Computed values

Q: What does ωB97M-V/SMD//B3LYP-D4 give for Si–N bond cleavage in the silicon nitride cluster model Si(NHSiH$_{3}$)F$_{2}$-NHSiH$_{3}$ by HF with HCl in aqueous solution (3 further explicit waters, etchant at 1 mol/L, its parts already together, associative path) (remark: this method missed its lab check)?
A: The ΔE‡_elec (separated reactants → TS3, Si–O bond formation) is -87.6 kJ mol⁻¹, the ΔE$_{el}$ for separated reactants → Int4 (adduct) is -177.5 kJ mol⁻¹, the electronic energy of the fourth transition state (hydrogen transfer) relative to the isolated reactants is -148.0 kJ mol⁻¹, the ΔE$_{elec}$ of the adduct Int5 relative to infinitely separated reactants is -152.8 kJ mol⁻¹, the ΔE$_{elec}$ of TS5 (Si-N bond rupture) relative to infinitely separated reactants is -101.7 kJ mol⁻¹ and the E$_{elec}$(PC) rel. to isolated reactants is -157.8 kJ mol⁻¹.

Q: What does RPBE//rev-vdW-DF2 give for bond cleavage in NH$_{3}$* to yield NH$_{2}$* and H* on Mo(110) with an acetylacetonate adlayer of 2.3 ligands nm⁻² (1.75 nm² cell, acac: acetylacetonate) (remark: the layer has a lower arrangement that the search missed; the clean surface's cell may differ in width)?
A: The ΔΔE_TS (covered − clean, each vs. gas phase) is 0.28 eV.

Q: What does DFT-HSE06 give for the Cd-Zn pair (Cd$_\text{Ga}$–Zn$_\text{Ga}$) in GaN (in its lowest form at each charge) (remark: not checked against measurements)?
A: The Ω$_{rel}$ for q = -1 with E$_{F}$ at the valence-band maximum is 10.3 Å^3, the relaxation volume in charge state -1 with the Fermi level at the conduction band minimum is 4.2 Å^3, the ∂E^f/∂ε$_{biax}$, (001) plane, tensile ε > 0, q = -1, E$_{F}$ = VBM is -136 meV/%, the strain derivative of the defect formation energy for uniaxial stress along [100] (tensile strain positive), charge state -1, E$_{F}$ at the VBM, minimum over defect orientations is -74 meV/% and the max ∂E$_{form}$/∂ε for [100] uniaxial stress, tension positive, maximum taken over orientations, charge state q = -1, ε$_{F}$ = VBM is -5 meV/%.

Task: estimate the r2SCAN+rVV10 result for the etch step *OH + *OH → *O + H2O(g) (H2O forming from OH and a neighbouring OH; once the site has reacted with 2 HBr) on bare bixbyite In2O3(111) (1.78 nm² cell) (remark: charges from the smooth valence density).
Answer: transition-state Bader charge q of the reacting hydrogen atom 0.66 e

Task: estimate the ωB97M-V/SMD//B3LYP-D4 result for the third transition state in the aqueous cleavage of the Si-O bond of Si(OH)2F-OSi(OH)3 (a cluster model of SiO2) by H3PO4 (1 further explicit water, etchant at 1 mol/L, associative path; at this point: Si-O breaks).
Answer: Wiberg bond order between the central Si and the leaving O 0.18, intrinsic atomic orbital (IAO) charge on the Si center 1.99 e and leaving O atom charge (IAO) -0.88 e

Task: estimate the PBEsol ΔSCF on r2SCAN geometries result for the Al-Be pair (Al$_\text{B}$–Be$_\text{B}$) in h-BN (space group P6$_{3}$/mmc, No. 194) (at the measured lattice, charge -1, atom: N with 2 B at 1.44 to 1.67 Å, 1 Be at 1.62 Å and 1 Al at 1.77 Å, part of the defect) (remark: such values missed their lab check).
Answer: N 1s XPS chemical shift relative to the defect-free host -1.81 eV

Q: What does DFT-r2SCAN give for Zn interstitial at the As core of the perfect 60° dislocation in GaAs (space group F-43m, No. 216) (Burgers vector 1/2⟨110⟩, line along ⟨110⟩, glide plane (111), core structure: glide set, with a 5/7 ring and a single period, one defect per 16.0 Å of line) (remark: not checked against measurements)?
A: The Fermi level above the bulk VBM at which the defect at the core changes between charge states +2 and 0 is 0.30 eV and the charge transition level ε(+2/0) in the bulk, relative to the VBM is 0.55 eV.

Task: estimate the DFT-PBEsol result for S/Ir(100) (single adatom) (remark: not checked against measurements).
Answer: E$_{ads}$ (vs. isolated atom, negative = bound) -6.529 eV

Q: What does r2SCAN on r2SCAN+rVV10 geometries give for a freestanding (100)-oriented Hf$_{0.5}$Zr$_{0.5}$O$_{2}$ thin film 6 cation layers thick, cut from the ferroelectric orthorhombic Pca2_1 phase (polar axis c, Hf and Zr in alternate planes, 1×2 cell, bare, doped with 1 Ce for Hf per 51 Å² cell, dopants in the second cation layer at the face with the lower vacuum level before doping) (remark: not checked against measurements)?
A: The Ce solution energy with fluorite CeO$_{2}$ as the Ce source and monoclinic HfO$_{2}$ as the sink is 0.559 eV per Ce and the doping-induced change in the work function difference between faces (initially higher vacuum-level face minus initially lower) is 0.05 eV.

Task: estimate the r2SCAN+rVV10//rev-vdW-DF2 result for the elementary step SiH$_{2}$I$_{2}$* → SiH$_{2}$I* + I* on CoSi(100) (Co/Si termination, Cl precoverage 8.5 nm⁻²) (1.17 nm² cell) (remark: the same calculation in rev-vdW-DF2 missed its lab check on clean surfaces' barriers; the surface itself rearranges; it may split as it lands; the saddle has no imaginary mode on a rigid slab; the layer rearranges into a higher form than its reference, and a lower one may exist; the barrier may be too low, as DFT didn't follow the whole path; the slab's lower magnetic state isn't used).
Answer: forward activation barrier from the adsorbed reactant 2.42 eV

Q: What does binary-encounter-Bethe (BEB) theory on G0W0 levels//ωB97X-D3(BJ) give for gaseous Nb(NtBu)(NEt2)2 (name: (tert-butylimido)bis(diethylamido)niobium) (remark: not checked against measurements)?
A: The Maxwellian electron-impact ionization rate coefficient at T$_{e}$ = 2 eV is 2.5e-15 m³/s, the Maxwellian electron-impact ionization rate coefficient at T$_{e}$ = 3 eV is 1.4e-14 m³/s, the Maxwellian electron-impact ionization rate coefficient at T$_{e}$ = 5 eV is 7.9e-14 m³/s and the Maxwellian electron-impact ionization rate coefficient at T$_{e}$ = 10 eV is 3.7e-13 m³/s.

Q: What does PBE0-D3(BJ)//ωB97X-D3(BJ) give for the gas-phase reaction SiHCl(OH)$_{2}$ + H$_{2}$O → SiH(OH)$_{3}$ + HCl?
A: The heat of reaction ΔH at 298 K is -4.7 kJ mol⁻¹.

Task: estimate the PBE0-D3(BJ)//ωB97X-D3(BJ) result for the reactant complex of the gas-phase protolysis Ir(cod)Cp + HCOOH → Ir(HCOO)(cod) + CpH (singlet; cod: 1,5-cyclooctadiene) (remark: not checked against measurements).
Answer: relative enthalpy at 298 K (vs. separated reactants) -35.7 kJ mol⁻¹

Task: estimate the optB86b-vdW result for monolayer CdCl$_{2}$ on monolayer SnSe$_{2}$ in antiparallel AbC BaC stacking (sites lettered from the bottom, anions in capitals, strained to a common lattice) (remark: not checked against measurements).
Answer: out-of-plane potential difference (top minus bottom, in vacuum) 67.5 mV, interlayer shear mode (SM) frequency for rigid layers 15.1 cm-1 and interlayer breathing mode frequency in the rigid-layer approximation 28.5 cm-1

Task: estimate the r2SCAN+rVV10 result for SiH$_{3}$(NiPr$_{2}$) on hydroxylated β-phase Ga$_{2}$O$_{3}$(010), 5.8 terminal and 5.8 bridging OH per nm² (coverage 0.73 per nm², intact).
Answer: net atoms-in-molecules (Bader) charge on the adsorbate 0.06 e and vacuum level shift upon adsorption -0.44 eV

Task: estimate the HSE06 ΔSCF on r2SCAN+rVV10 geometries result for a C atom (in C2H5Zn; bonded to 2 H, C and Zn) of reacted ZnEt2 (split into C2H5Zn (on Ge and O) and C2H5 (on Si)) on dimer-reconstructed Si$_{0.5}$Ge$_{0.5}$(100) bearing OH on Si and H on Ge in all dimers, in an alternating left-right pattern along the row (coverage 0.82 per nm²) (remark: its lab check passed, but had no case like this; one random arrangement of the alloy; other products may be lower).
Answer: C 1s core ionization energy (relative to the vacuum level of the surface with no adsorbate, calibrated using one experimental peak) 288.30 eV